hexagonal diamond Sn (P6_3/mmc, hexagonal), (0001) face, slab thickness 7.6 Å, H-passivated / DFT (PBE) / computed smallest direct gap 0.197 eV; vs observed: bulk Sn (α, Fd-3m): band gap = 0.0 eV (0 K)
ordered MoS1.5Se0.5 (P2_1/m, monoclinic), isolated sheet, 1 ML / DFT-LDA / computed smallest direct gap 1.647 eV